Simulation summary

Calculations on C-substituted AlP (F-43m, 3.12% C occupancy on the Al site, 7.6×10²⁰ cm⁻³) (periodic array of neutral dopants, at the undoped r2SCAN lattice, no spin-orbit coupling) with DFT-r2SCAN (remark: not checked against measurements) yield a share of the conduction band edge on C of 2.9 % and a spin splitting of the conduction band edge (minority minus majority) of 0.024 eV. With LAK on r2SCAN geometries, we obtain for C-substituted AlP (F-43m, 1.56% C occupancy on the Al site, 3.8×10²⁰ cm⁻³) (periodic array of neutral dopants, at the undoped r2SCAN lattice, no spin-orbit coupling) (remark: not checked against measurements) a share of the conduction band edge on C of 2.2 % and a spin splitting of the conduction band edge (minority minus majority) of 0.023 eV. With LAK on r2SCAN geometries, we obtain for C-substituted AlAs (F-43m, 1.56% C occupancy on the Al site, 3.4×10²⁰ cm⁻³) (periodic array of neutral dopants, at the undoped r2SCAN lattice, no spin-orbit coupling) (remark: not checked against measurements) a share of the conduction band edge on C of 3.6 % and a spin splitting of the conduction band edge (minority minus majority) of 0.026 eV.